Computed values

Calculations on Br on the Te site (Br_Te) (next to 1 Cd and 3 Mg) in CdMgTe2 in P3m1, #156 (1 in 18) with r2SCAN meta-GGA (remark: doubtful: it includes the strain energy of another functional's geometry) yield a substitution energy E_sub of 0.84 eV.
Calculations on the (100) surface of Ga2AlP3 in I-4m2 (7.7 Å film) with PBEsol+D3(BJ) (remark: doubtful: it includes the strain energy of another functional's geometry) yield a γ_surf of 1.19 J/m^2.
Calculations on the neutral Ti vacancy (V_Ti) (site 1 of 2) in GeTi3O8 in Immm, #71 (36-atom cell) with r2SCAN meta-GGA (remark: doubtful: the moment doesn't fit the electron count, so bands are partly filled on this k-mesh) yield a net μ_spin per cell of 3.779 μ_B and a largest local magnetic moment (spin contribution) of 0.661 μ_B.
Calculations on PdNi(10-10) surface in R-3m, #166 (4.6 Å film) with DFT-LDA yield a DOS within ~0.2 eV of EF of 1.710 states/eV per atom, a degree of spin polarisation around EF of -72.63 % and a largest local magnetic moment (spin contribution) of 0.928 μ_B.
Calculations on Sb2SeTe2 in R3m, #160 with DFT-LDA yield a CBM effective mass of 0.10 mₑ.
Calculations on BaPbRuSnO6 in I-4, #82 with r2SCAN+rVV10 yield a net spin moment of 0.20 μ_B/atom.
Calculations on the neutral Zn vacancy (V_Zn) in Mg3Zn2O5 in R-3m, #166 (40-atom cell) with DFT (PBEsol) yield a mean radial shift ⟨Δr⟩ of the defect's first neighbours (negative if inward) of 0.083 Å and a displacement d_max of the most displaced host atom of 0.100 Å.
Calculations on löllingite-type ruthenium diarsenide(100) surface (13.6 Å film) with DFT (PBEsol) yield an avg. NN distance rNN of 2.404 Å, a separation of the film's two opposite outermost atomic planes of 12.72 Å and a closest atom–atom distance of 2.356 Å.
Calculations on a 2D form of ZrSn2Se5S with rSCAN (remark: doubtful: it includes the strain energy of another functional's geometry) yield a formation energy of -0.79 eV per atom.
Calculations on BiCuSeO(100) surface in P4/nmm, #129 (7.8 Å film) with DFT (PBEsol) yield a γ_surf of 0.52 J/m^2.
Calculations on a (100) slab of silicon carbide (SiC) in Pmma, #51 (6.0 Å film) with DFT (PBEsol) yield a γ_surf of 1.99 J/m^2. In the lab, SiC (phase not stated) shows a mean surface energy of 2.8 J/m² (ceramic).
With DFT-LDA, we obtain for Sc2InGa2N5 in Imm2, #44 a CBM effective mass of 0.34 mₑ.
Calculations on Al2PAs in Cm, #8 with DFT (PBE) yield a directionally averaged hole effective mass (harmonic mean) of 0.292 mₑ.
With PET-OMAD-S (machine-learned potential), we obtain for Hg2SSe in P3m1, #156 (remark: without LO-TO splitting) a highest phonon wavenumber at q = 0 (without LO–TO splitting) of 242 cm⁻¹.
Calculations on Al2Cu(001) surface in P2/m, #10 (19.6 Å film) with DFT-LDA yield a work function of 4.46 eV.
Calculations on TaNSe(010) surface in P21/c, #14 (5.7 Å film) with DFT-LDA yield a conduction band minimum below the vacuum level of 5.80 eV.